1. SrSn2As2 (R-3m): HSE06 with spin-orbit coupling decrease in the HSE06 bandgap on including SOC 0.00 eV